Computed values

orthorhombic S2Se2Sr5Te [Immm, orthorhombic] by r2SCAN meta-GGA -> average volume per atom 31.0 Å3/atom